Simulation summary

Al3P2As (C2/m), Immm order
functional: BEEF-vdW
average DOS within approximately ±0.4 eV of the Fermi level: 0.316 states/eV per atom

intermetallic IrCo3Ni (Imm2), -1% biaxial strain in the (010) plane
functional: HSE06 hybrid DFT
average DOS within approximately ±0.4 eV of the Fermi level: 0.416 states/eV per atom
maximum site-projected spin moment: 2.176 μB

Sc5GeSeS4 (C2/m), +2.4% biaxial strain in the (010) plane
functional: r2SCAN meta-GGA
average DOS within approximately ±0.4 eV of the Fermi level: 0.237 states/eV per atom
elastic strain energy: 12.86 meV/atom
mean biaxial stress (tension positive): 3.978 GPa

V5S4Se6 (P3m1), -3.6% uniaxial strain along [1-100]
functional: r2SCAN+D3(BJ)
average DOS within approximately ±0.4 eV of the Fermi level: 0.614 states/eV per atom
elastic strain energy: 12.17 meV/atom
uniaxial tensile stress (negative in compression): -5.901 GPa

Hf4CN2 (P-1)
functional: r2SCAN meta-GGA
average DOS within approximately ±0.4 eV of the Fermi level: 0.274 states/eV per atom

intermetallic Mn3Co2Pt3Ni4 (P2/m)
functional: vdW-DF2
average DOS within approximately ±0.4 eV of the Fermi level: 1.203 states/eV per atom
degree of spin polarisation around EF: 2.25 %
maximum site-projected spin moment: 3.260 μB

intermetallic TiCrIrZn (F-43m), spins up-up-down-down
functional: DFT-LDA
average DOS within approximately ±0.4 eV of the Fermi level: 0.695 states/eV per atom
maximum site-projected spin moment: 2.472 μB
relative energy (ferromagnetic start = 0): 206.6 meV per Cr atom

SiTe2 (Pa-3), -0.8% uniaxial strain along [111]
functional: DFT (PBEsol)
average DOS within approximately ±0.4 eV of the Fermi level: 0.555 states/eV per atom

AgYPo2 (P4/mmm)
functional: DFT (PBEsol)
average DOS within approximately ±0.4 eV of the Fermi level: 0.324 states/eV per atom
total energy with respect to the R-3m-ordered phase: 45.48 meV/atom

tungsten vanadium oxide (WV3O8) (Cmmm)
functional: r2SCAN meta-GGA
average DOS within approximately ±0.4 eV of the Fermi level: 0.344 states/eV per atom
degree of spin polarisation around EF: 98.54 %
maximum site-projected spin moment: 1.689 μB

intermetallic Hf4NbFe5 (P4/mmm), spins alternating (100) planes
functional: r2SCAN meta-GGA
average DOS within approximately ±0.4 eV of the Fermi level: 0.494 states/eV per atom
maximum site-projected spin moment: 1.330 μB

Nb4GaS8 (F-43m), at 2 GPa
functional: LAK
average DOS within approximately ±0.4 eV of the Fermi level: 0.492 states/eV per atom

In5MnPt6 (Immm)
functional: v2-sregTM
average DOS within approximately ±0.4 eV of the Fermi level: 0.397 states/eV per atom
degree of spin polarisation around EF: -4.86 %
maximum site-projected spin moment: 3.967 μB

HfTiAsSb (P3m1), P3m1 order with 38% unlike pairs
functional: r2SCAN+rVV10
average DOS within approximately ±0.4 eV of the Fermi level: 0.471 states/eV per atom

Fe3CoPd2Ni6 (P4mm), +1.5% biaxial strain in the (110) plane, other dimensions held
functional: DFT (PBEsol)
average DOS within approximately ±0.4 eV of the Fermi level: 0.865 states/eV per atom
degree of spin polarisation around EF: -57.74 %
maximum site-projected spin moment: 3.013 μB
elastic strain energy: 8.154 meV/atom
mean biaxial stress (tension positive): 7.246 GPa

PtGe4 (P3121)
functional: r2SCAN meta-GGA
average DOS within approximately ±0.4 eV of the Fermi level: 0.238 states/eV per atom
polycrystalline shear modulus in the Voigt-Reuss-Hill approximation: 59.56 GPa
aggregate Young's modulus Y (VRH): 149.9 GPa
elastic stiffness coefficient c11: 181.2 GPa
elastic stiffness coefficient c12: 72.07 GPa
elastic stiffness coefficient c13: 59.61 GPa

Fe2CoNi9 (P4/mmm)
functional: r2SCAN meta-GGA
average DOS within approximately ±0.4 eV of the Fermi level: 0.783 states/eV per atom
degree of spin polarisation around EF: -65.04 %
maximum site-projected spin moment: 3.117 μB

rhodium tin germanide (Rh10SnGe5) (Pm), +3% biaxial strain in the (001) plane, other dimensions held
functional: DFT (PBEsol)
average DOS within approximately ±0.4 eV of the Fermi level: 0.581 states/eV per atom
elastic strain energy: 33.86 meV/atom
mean biaxial stress (tension positive): 11.66 GPa

Zr2TiPd2Si3 (Cmc21)
functional: r2SCAN+rVV10
average DOS within approximately ±0.4 eV of the Fermi level: 0.457 states/eV per atom

intermetallic HfZrZn12In2 (I4/mmm)
functional: HSE06 hybrid DFT
average DOS within approximately ±0.4 eV of the Fermi level: 0.366 states/eV per atom

CdSiAs2 (Amm2)
functional: DFT (PBEsol)
average DOS within approximately ±0.4 eV of the Fermi level: 0.264 states/eV per atom

barium tantalum oxide (Ba2Ta3O8) (C2/m), on the lattice of Ba2Ru3O8
functional: DFT (PBEsol)
average DOS within approximately ±0.4 eV of the Fermi level: 0.326 states/eV per atom

PdSn3 (Cmce), +1% biaxial strain in the (001) plane
functional: DFT (PBEsol)
average DOS within approximately ±0.4 eV of the Fermi level: 0.374 states/eV per atom
elastic strain energy: 1.604 meV/atom
mean biaxial stress (tension positive): 1.316 GPa

Ti3NbSi2 (Cmmm)
functional: DFT-LDA
average DOS within approximately ±0.4 eV of the Fermi level: 0.662 states/eV per atom

Hf2NiCu3AlGa (P3m1), +1.5% biaxial strain in the (0001) plane
functional: vdW-DF-C09
average DOS within approximately ±0.4 eV of the Fermi level: 0.423 states/eV per atom

Ti5Co2 (C2/c)
functional: r2SCAN+rVV10
remark: doubtful: the average over energy may be far from the value at the Fermi level itself, and can even change the other way
average DOS within approximately ±0.4 eV of the Fermi level: 0.868 states/eV per atom

Ge6Si5C5 (Cm), at 4 GPa
functional: DFT (PBEsol)
average DOS within approximately ±0.4 eV of the Fermi level: 0.223 states/eV per atom

hafnium titanium selenide (HfTi4Se10) (P-3m1)
functional: r2SCAN+D3(BJ)
average DOS within approximately ±0.4 eV of the Fermi level: 0.268 states/eV per atom

silver sulfide (AgS) (C2/c)
functional: DFT-LDA
average DOS within approximately ±0.4 eV of the Fermi level: 0.392 states/eV per atom

Ni4Sn3Sb (Cm)
functional: optPBE-vdW
average DOS within approximately ±0.4 eV of the Fermi level: 0.479 states/eV per atom

intermetallic InPbBi (Pnma)
functional: LAK
remark: doubtful
average DOS within approximately ±0.4 eV of the Fermi level: 0.454 states/eV per atom

indium gallium antimonide (In2GaSb3) (C2/c)
functional: r2SCAN meta-GGA
average DOS within approximately ±0.4 eV of the Fermi level: 0.550 states/eV per atom
total energy with respect to the Immm-ordered phase: -1.335 meV/atom